Computed values

Formula; Space group; Case; Method; Remark; Volume [Å³ per atom]
Al3Cr4; No. 139; +0.8% biaxial strain in the (001) plane; DFT (r2SCAN); doubtful; 13.6
AgAsCu2Se4; No. 121; -; DFT (LDA); -; 21.9